At the transition-state theory on HSE06-D3(BJ)//r²SCAN+rVV10 level, the reaction O-H* + Ru(PhEt)(Et-chd) → O-Ru(Et-chd)(PhEt·H)* (Ru(PhEt)(Et-chd) = (1-ethyl-1,4-cyclohexadiene)(ethylbenzene)ruthenium) on non-crystalline SiO2 with 4.1 surface OH groups per square nanometer (supercell area 1.45 nm², p_gas = 10 Pa) (remark: r2SCAN+rVV10 missed its lab check on sticking probabilities; a lower path may exist; an approximate top, which may be no true saddle; one patch of a glass that a learned potential made; the adsorbed and transition states count from slightly different forms of the surface; the product can fall back, so it assumes a further step that takes 1 s; the slab has a lower form; with estimated vibrations) shows a log10 of the net rate per site in s⁻¹ at 150 °C, ignoring competing reactions of -6.5, a log10 of the net rate per site in s⁻¹ at 250 °C, ignoring competing reactions of -8.1, a log10 of the net rate per site in s⁻¹ at 350 °C, ignoring competing reactions of -9.2 and a log10 of the net rate per site in s⁻¹ at 450 °C, ignoring competing reactions of -10.1.